Simulation summary

crystal & space group & case & method & remark & surface formation energy [J/m^2] \\
\hline
FeAl₃(110) surface & #136 & spin-paired calculation & r2SCAN meta-GGA & may be polar & 2.0 \\
Ir₆Sn₅Bi(213̄0) surface & #189 & - & r2SCAN meta-GGA & - & 1.4 \\
CdSb2Se2S2 & R-3m & (0001) surface & r2SCAN+rVV10 & - & 0.1 \\
SiS₂F₁₂(101̄4) surface & #166 & - & r2SCAN+rVV10 & perhaps lowered by a distortion & 0.1 \\
Cs₂ZnPb(310) surface & #63 & - & r2SCAN meta-GGA & - & 0.2 \\
MgMnS₂(130) surface & #31 & - & r2SCAN+rVV10 & - & 0.7 \\
Ti2InP & P63/mmc & (10-10) surface & r2SCAN meta-GGA & - & 1.2 \\
SrRh2Sb2 & P4/nmm & (100) surface & r2SCAN meta-GGA & - & 0.8 \\
Li₃MgGeP₃(001) surface & #9 & - & r2SCAN meta-GGA & may be polar & 0.7 \\
BaPd₄Sb₄(310) surface & #87 & - & r2SCAN meta-GGA & - & 0.5 \\
TiCuSn(0001) surface & #186 & - & r2SCAN+rVV10 & - & 1.6 \\
HfTe(213̄1) surface & #187 & - & GGA-PBEsol & - & 1.1 \\
tetragonal YC₂(110) surface & - & - & r2SCAN+rVV10 & - & 1.0 \\
Li₅Ni₄GaTi₂O₁₂(113̄) surface & #5 & - & r2SCAN meta-GGA & - & 1.4 \\
L10 MnAl(101) surface & - & - & r2SCAN meta-GGA & - & 1.6 \\
OF₂(123) surface & #44 & - & r2SCAN+rVV10 & - & 0.1 \\
TlBa6Ag3Te14 & P63/mcm & (10-11) surface & r2SCAN+rVV10 & perhaps lowered by a distortion & 0.5 \\
Cu₂ZnSnTe₂Se₂(111) surface & #5 & - & r2SCAN+rVV10 & - & 0.5 \\
BeCl₂(100) surface & #198 & - & r2SCAN meta-GGA & - & 0.1 \\
Rb₂SnTe₄(001) surface & #11 & - & r2SCAN+rVV10 & - & 0.1 \\
Nb₁₉Ge₅(0001) surface & #147 & - & r2SCAN meta-GGA & - & 2.1 \\
CoPt₃(221) surface & #221 & - & r2SCAN meta-GGA & - & 2.0 \\
GaN(111) surface & #226 & - & r2SCAN meta-GGA & - & 1.0 \\
TaW2Si6 & I4/mmm & (102) surface & r2SCAN meta-GGA & - & 2.5 \\